According to HSE06, the (211) surface of cubic K2TeCl6 in Fm-3m (ending in half a plane of Cl over KTeCl (out of K2TeCl2) and 4 Cl, from the bulk band edges) has a CBM depth below vacuum of 3.48 eV.

At the HSE06 level, the SnO(1 1 1) surface in Cmce, orthorhombic (SnO termination above O, from the bulk band edges) shows a CBM depth below vacuum of 3.24 eV. Measurements on SnO (P4/nmm) find an electron affinity of 3.8 eV (printed film about 4 nm thick, UPS).

According to r2SCAN+rVV10, the RbMgCl$_3$(10$\bar{1}$2) surface in P6$_3$/mmc, hexagonal (half a layer of Cl termination above Mg, from the bulk band edges) has a CBM depth below vacuum of 1.95 eV.

According to HSE06, the sulvanite-type Cu$_3$VTe$_4$(1 1 1) surface (V termination above 4 Te, from the bulk band edges) has a CBM depth below vacuum of 3.18 eV.

At the r2SCAN level, the BaNi$_4$O$_8$(01$\bar{1}$5) surface in R$\bar{3}$m, rhombohedral (2 O termination above BaNi$_2$, from the bulk band edges) shows a CBM depth below vacuum of 3.90 eV.

At the HSE06 level, the Sr$_6$Mg$_7$H$_{26}$(0 0 1) surface in C2/m, monoclinic (Sr termination above 2 H, from the bulk band edges) shows a CBM depth below vacuum of 1.16 eV.

According to HSE06, the Li$_3$AuS$_2$(0 1 1) surface in Ibam, orthorhombic (half a layer of Li termination above S, from the bulk band edges) has a CBM depth below vacuum of 2.73 eV.

According to r2SCAN+rVV10, the BaSr$_3$Bi$_2$O(1 0 7) surface in I4mm, tetragonal (Bi termination above Ba, Sr, O (out of SrO) and Sr, from the bulk band edges) has a CBM depth below vacuum of 2.26 eV.